- Sc4Si3 (I-43d), Ge_Si, substituted fraction x = 1/12: DFT (r2SCAN) substitution energy -0.4 eV
- VWMoMn (F-43m), Sb_V, substituted fraction x = 1/8: DFT (PBEsol) (remark: doubtful) substitution energy 1.4 eV
- NaF3 (R-3m), Cl_F (4-fold site), substituted fraction x = 1/24: hybrid DFT (HSE06) (remark: doubtful: it includes the strain energy of another functional's geometry) substitution energy 0.2 eV
- reidite (ZrSiO4) (I4_1/a), As_Si, substituted fraction x = 1/4: DFT (r2SCAN) substitution energy 6.7 eV
- YbIr2 (Fd-3m), Sc substituting for Yb, 1 in 8: MACE-MPA-0 (machine-learned potential) substitution energy -0.3 eV
- GeSb4STe6 (P-3m1), Pb_Sb (next to 6 Te), substituted fraction x = 1/12: r2SCAN+rVV10+SOC (remark: doubtful: it includes the strain energy of another functional's geometry) substitution energy -0.3 eV
- Cs2VCl4Br2 (I4/mmm), Sr_Cs, substituted fraction x = 1/8: DFT (PBEsol) substitution energy -2.1 eV
- Ca2PtAuN (P4/mmm), S_N, substituted fraction x = 1/8: optB86b-vdW (remark: doubtful: it includes the strain energy of another functional's geometry) substitution energy 0.1 eV